DFT results

According to DFT (LDA), P-site Si (Si_{P}) (site 2 of 3) in Ga₄NP₃ (R3m) (sublattice concentration 1/12) (remark: doubtful: the moment doesn't fit the electron count, so bands are partly filled on this k-mesh) has a total spin magnetic moment of the cell of 0.684 μB and a largest on-site spin moment of 0.099 μB.

At the hybrid DFT (HSE06) level, Cu-site Pd (Pd_{Cu}) in CCuNS (P6₃mc) (sublattice concentration 1/8) (remark: doubtful) shows a total spin magnetic moment of the cell of 0.111 μB and a largest on-site spin moment of 0.055 μB.

According to PBEsol+SOC, Pb substituting for Fe in FeF3 (I41/amd) (1 in 8) (remark: doubtful: the moment doesn't fit the electron count, so bands are partly filled on this k-mesh) has a total spin magnetic moment of the cell of 4.123 μB, a largest on-site spin moment of 4.075 μB and a maximum absolute local orbital moment of 0.018 μB.

At the SCAN+rVV10 level, a neutral O vacancy (4-fold site) in CaTiO3 (Imma) (40-atom cell) (remark: doubtful: the moment doesn't fit the electron count, so bands are partly filled on this k-mesh) shows a total spin magnetic moment of the cell of 1.699 μB and a largest on-site spin moment of 0.261 μB.

According to DFT (PBEsol), Ge-site Co (Co_{Ge}) in thortveitite-type scandium digermanate (C2/m) (sublattice concentration 1/8) has a total spin magnetic moment of the cell of 5 μB and a largest on-site spin moment of 2.921 μB.

According to DFT (r2SCAN), Ta-site Re (Re_{Ta}) in B₂CsO₆Ta (Pmn2₁) (sublattice concentration 1/4) has a total spin magnetic moment of the cell of 2 μB.

At the r2SCAN-L level, a neutral Zn-site vacancy (V_{Zn}) (site 1 of 5) in CdMg₂O₈Zn₅ (P3m1) (64 atoms per supercell) (remark: doubtful: the moment doesn't fit the electron count, so bands are partly filled on this k-mesh) shows a total spin magnetic moment of the cell of 1.755 μB and a largest on-site spin moment of 0.411 μB.

According to hybrid DFT (HSE06), neutral N in an interstitial position (Nᵢ) in Ba₆PdSr₂ (Fm3̄m) (36 atoms per supercell) (remark: doubtful) has a total spin magnetic moment of the cell of 1 μB.

At the optB86b-vdW level, a neutral Ga vacancy (site 2 of 3) in InGa3Al3N7 (R3m) (42-atom cell) shows a total spin magnetic moment of the cell of 3 μB and a largest on-site spin moment of 0.495 μB.

At the rVV10 level, a neutral H vacancy in SrH2S2 (P-3m1) (45-atom cell) shows a total spin magnetic moment of the cell of 1 μB.

At the hybrid DFT (HSE06) level, P substituting for In in TlSe-type InGaTe2 (I4/mcm) (1 in 8) shows a total spin magnetic moment of the cell of 2 μB and a largest on-site spin moment of 0.723 μB.

According to r2SCAN+rVV10, Cr substituting for Nb in Sr2AlNbO6 (Fm-3m) (1 in 4) has a total spin magnetic moment of the cell of 1 μB and a largest on-site spin moment of 1.109 μB.

According to MS-PBEl, a neutral Sb-on-Ga antisite defect (Sb_{Ga}) (site 6 of 7) in As₂Ga₇Sb₅ (Cm) (42 atoms per supercell) (remark: doubtful) has a total spin magnetic moment of the cell of 0.125 μB and a largest on-site spin moment of 0.019 μB.

At the DFT (PBEsol) level, Zn-site Ga (Ga_{Zn}) (next to 2 S and 2 Se) in SSeTeZn₃ (C2) (sublattice concentration 1/15) (remark: doubtful: it relaxed to a cell whose proportions differ from the given one's by over 8%) shows a total spin magnetic moment of the cell of 0.776 μB and a largest on-site spin moment of 0.192 μB.

At the DFT (r2SCAN) level, Se-site As (As_{Se}) in Al₂MgSe₄ (I4̄2m) (sublattice concentration 1/20) shows a total spin magnetic moment of the cell of 1 μB and a largest on-site spin moment of 0.416 μB.

According to DFT (PBEsol), O-site B (B_{O}) in tetragonal barium dioxide (I4/mmm) (sublattice concentration 1/16) (remark: doubtful: the moment doesn't fit the electron count, so bands are partly filled on this k-mesh) has a total spin magnetic moment of the cell of 0.778 μB and a largest on-site spin moment of 0.059 μB.